{"compound": "hydroxylated monoclinic HfO2(-111), with 2.3 terminal OH and 2.3 bridging OH per nm²", "system": "surface Hf atom (bonded to 6 O, and to N of the adsorbate; 1.5 Å below the adsorbate-free surface's top heavy atom; one of 2 alike) beside intact adsorbed Al(NMe2)3, coverage 0.76 per nm²", "method": "r²SCAN ΔSCF on r²SCAN+rVV10 geometries", "remark": "its lab check passed, but had no case like this; less sure, as electrons probably drifted into a level that the hole pulls down; less sure for a transition metal in a compound", "binding energy offset of the hafnium 4f7/2 photoemission peak from the substrate's own peak [eV]": 0.02, "ΔBE_final(Hf 4f7/2) vs. substrate peak [eV]": 0.03}
{"compound": "gaseous Al(O2CH)3", "system": "name: tris(formato)aluminium", "method": "G0W0@ωB97X-D3(BJ)//ωB97X-D3(BJ)", "binding energy of occupied level 1, counted from the highest, with levels of like energy grouped [eV]": 12.1}
{"compound": "bare siloxane-terminated α-quartz SiO₂(0001)", "system": "reaction GaMe3 → GaMe2* + Me* (dissociative adsorption), in-plane supercell area of 1.44 nm²", "method": "transition-state theory on r²SCAN+rVV10", "remark": "this method missed its lab check on barriers; may be largely strain", "base-10 logarithm of the forward reaction rate (s⁻¹ per vacant site) for the gaseous reactant at 1 Torr and 100 °C": -36.4, "base-10 logarithm of the forward reaction rate (s⁻¹ per vacant site) for the gaseous reactant at 1 Torr and 200 °C": -29.0, "base-10 logarithm of the forward reaction rate (s⁻¹ per vacant site) for the gaseous reactant at 1 Torr and 300 °C": -24.2, "base-10 logarithm of the forward reaction rate (s⁻¹ per vacant site) for the gaseous reactant at 1 Torr and 400 °C": -20.8, "lg(k/s⁻¹) for passage over the barrier from the adsorbed state at 100 °C": -29.7, "lg(k/s⁻¹) for passage over the barrier from the adsorbed state at 200 °C": -21.2}
{"compound": "HCOOH(ad) → COOH(ad) + H(ad) on Cp/Rh(211) (Cp precoverage 1.7 × 10¹⁴ cm⁻²)", "system": "in-plane cell area 1.78 nm²", "method": "harmonic transition-state theory on RPBE//rev-vdW-DF2", "remark": "the barrier may be too high, as the path starts above the reactants' lowest state; the layer rearranges into a higher form than its reference, and a lower one may exist; the search may have missed a lower arrangement of the layer; the saddle is mainly another motion than the bond's breaking", "log10 kf(200 °C) in s⁻¹": 4.7, "log10 kf(300 °C) in s⁻¹": 6.0, "log10 kf(400 °C) in s⁻¹": 7.0, "300 °C reverse rate constant per site at unit coverages, log10(k/s⁻¹)": -1.5}